[r2SCAN+rVV10] TiN(100) [Fm-3m] deposited on GaP(110) [F-43m]: minimum atom–atom distance between film and substrate = 2.63 angstrom, interfacial dipole shift = -1.65 eV
[HSE06 with spin–orbit coupling] In0.8125Ga0.1875As/In0.6875Al0.1875Ga0.125As0.75Sb0.25 on In0.625Al0.375As(001): band offset CBM(In0.6875Al0.1875Ga0.125As0.75Sb0.25) − CBM(In0.8125Ga0.1875As) = 0.337 eV, band offset VBM(In0.8125Ga0.1875As) − VBM(In0.6875Al0.1875Ga0.125As0.75Sb0.25) = -0.192 eV, computed E_g(In0.8125Ga0.1875As) = 0.412 eV, computed E_g(In0.6875Al0.1875Ga0.125As0.75Sb0.25) = 0.557 eV
[r2SCAN+rVV10] Sn(100) [I41/amd] deposited on TaO2(101) [P42/mnm], coincidence cell 4: work of separation per unit area = 1.14 J/m^2, minimum atom–atom distance between film and substrate = 2.92 angstrom, contact potential difference (CPD) = 0.864 eV
[r2SCAN+rVV10 with HSE06 band edges] GeSe(100) [Pnma] covered by Bi2O2S(021) [Pnnm]: band offset VBM(Bi2O2S) − VBM(GeSe) = -1.40 eV, band offset CBM(Bi2O2S) − CBM(GeSe) = -1.40 eV
[r2SCAN+rVV10 with HSE06 band edges] ZnAl2O4(100) [Fd-3m] covered by InGaN2(100) [Pmc21] [wurtzite (11-20)]: band offset VBM(InGaN2) − VBM(ZnAl2O4) = 1.75 eV, band offset CBM(InGaN2) − CBM(ZnAl2O4) = -2.69 eV
[r2SCAN+rVV10 with HSE06 band edges] Al2O3(01-12) [R-3c] covered by SrSb2O6(11-20) [P-31m], coincidence cell 2: band offset VBM(SrSb2O6) − VBM(Al2O3) = -0.172 eV, band offset CBM(SrSb2O6) − CBM(Al2O3) = -3.51 eV
[r2SCAN+rVV10] Al(100) [Fm-3m] deposited on MnO(100) [Fm-3m]: minimum atom–atom distance between film and substrate = 1.86 angstrom, interfacial dipole shift = 1.11 eV
[r2SCAN+rVV10] Sr2ZnN2(001) [I4/mmm] deposited on ScNiSb(100) [F-43m]: work of separation per unit area = 1.34 J/m^2, minimum atom–atom distance between film and substrate = 1.79 angstrom, interfacial dipole shift = -2.11 eV
[r2SCAN+rVV10] P-6m2 MoC(11-20) on R-3c AlF3(10-11): minimum atom–atom distance between film and substrate = 2.18 angstrom, interfacial dipole shift = -2.33 eV
[r2SCAN+rVV10] Ac2O3(0001) [P-3m1] deposited on InP(111)B [F-43m]: work of separation per unit area = 0.804 J/m^2, minimum atom–atom distance between film and substrate = 2.24 angstrom, interfacial dipole shift = -1.51 eV
[r2SCAN+rVV10] Al(111) [Fm-3m] deposited on SrBi2O4(100) [C2/m], coincidence cell 2: minimum atom–atom distance between film and substrate = 1.82 angstrom, interfacial dipole shift = 1.46 eV
[r2SCAN+rVV10] SrTiO3(100) [Pm-3m] deposited on MgIn2S4(100) [Fd-3m]: work of separation per unit area = 0.585 J/m^2, minimum atom–atom distance between film and substrate = 2.11 angstrom, interfacial dipole shift = -3.05 eV